Simulation summary

Formula & System & Method & Remark & Result \\
\hline
Zn segregated to the coincidence interface between Ru(0001) and O-terminated alpha-quartz SiO$_{2}$(0001) & substituting for Ru 0.2 Å from the interface plane, one solute atom per 0.82 nm², matched at 13:4 surface cells, rotated by 13.9°, SiO2 strained by -0.9% and -0.9% & r²SCAN & not checked against measurements; an idealized interface, with no sites tried inside the SiO2; may depend strongly on the coverage & segregation energy from a substitutional site in bulk Ru (negative if bound) -1.03 eV \\
antipolar o-Hf$_{0.5}$Zr$_{0.5}$O$_{2}$ (Pbca) with 6.25% Tm cation substitution compensated by 1.56% vacancies on the O sublattice & stress-free, one quasi-random Hf15Zr15Tm2O63 cell & HSE06 on r2SCAN+rVV10 geometries & not checked against measurements; 4f levels left out & theoretical band gap (counting any defect levels) 5.0 eV \\
Ta(110) (clean surface) & C atom (in C3H9Si; bonded to 3 H and Si) of reacted SiHMe3 (split into C3H9Si (on Ta) and H (on Ta)), coverage 0.81 per nm² & RPBE ΔSCF on r2SCAN+rVV10 geometries & not checked against measurements; other products may be lower & core-level C 1s binding-energy shift (relative to C bonded to 3 H and Si in gaseous SiHMe3, after adding the adsorbate-free surface's work function) -1.35 eV \\
extra Y atom in organosilicate glass (SiCOH) with one methyl group to three Si & charge +2, mean over cells' lowest sites & r²SCAN & this method missed its lab check; the glass is a bond-switching model & distance from Y to its nearest atom 2.14 Å \\